- O₂Ti (P3̄m1, no. 164): r²SCAN+rVV10 ρ 3.84 g/cm^3, cohesive energy per atom 6.74 eV atom⁻¹; vs observed: O2Ti (phase not stated): cohesive energy 6.47 eV per atom; O2Ti (rutile, P42/mnm): density 4260 kg/m³, or 4.26 g/cm³ (298 K)
- NbMoC (Fdd2): r2SCAN ρ 8.46 g/cm^3, energy relative to the most stable decomposition products 85 meV atom⁻¹, cohesive energy per atom 6.92 eV atom⁻¹, D(EF) 0.46 per eV per atom
- ordered Ba₁.₅Sr₀.₅TaMoO₆ (Pn3̄m, no. 224): r2SCAN ρ 7.59 g/cm^3, energy relative to the most stable decomposition products 8 meV atom⁻¹, cohesive energy per atom 6.44 eV atom⁻¹
- AuGaZrO4 (P31m): r2SCAN ρ 7.97 g/cm^3, energy relative to the most stable decomposition products 103 meV atom⁻¹, cohesive energy per atom 5.59 eV atom⁻¹